Compound  Space group  System  Functional  Remark  Result
α-Al2O3  R-3c  F on O's site, net spin 0 μB at charge +1 and 1 μB at charge 0  DD-r2SCAN  one charge is never the lowest (negative U); from an extrapolated curve; such values missed their lab check  relaxation energy (charge 0, from the geometry of charge +1) 2.50 eV; Huang Rhys factor (charge 0, from the geometry of charge +1) 44
the reaction cyclo[CH2CH2CH2CH2CHCH]* → cyclo[CH2CH2CH2CHCHCH]* + H* on Si/Ti-terminated C54-TiSi2(131) (axes a < b < c)  -  -  optB88-vdW//rev-vdW-DF2  the same calculation in rev-vdW-DF2 missed its lab check  activation barrier from the adsorbed reactant 0.41 eV; energy of the transition state relative to the gas-phase reactant -0.76 eV
α-cristobalite SiO2(101) with a single-silanol surface concentration of 4.9 × 10¹⁴ cm⁻²  -  reaction O-H* + GeF4 → O-GeF3* + HF (first ligand exchange), simulation box cross-sectional area: 1.63 nm2  HSE06-D3(BJ)//r2SCAN+rVV10  -  calculated gap of the thin slab with its surface states (before the step) 7.75 eV; highest occupied level of the slab (before the step, relative to vacuum) -9.19 eV; lowest unoccupied level of the slab (before the step, relative to vacuum) -1.44 eV; calculated gap of the thin slab with its surface states (after the step, with any gaseous product gone) 6.89 eV; highest occupied level of the slab (after the step, with any gaseous product gone, relative to vacuum) -9.25 eV; lowest unoccupied level of the slab (after the step, with any gaseous product gone, relative to vacuum) -2.35 eV
Si-terminated HfSi(210) slab with SiF3 adsorbed (bulk axes b < c < a)  -  -  optB88-vdW//rev-vdW-DF2  the same calculation in rev-vdW-DF2 missed its lab check  formation energy (against HF(g), SiH4(g) and H2(g)) -4.96 eV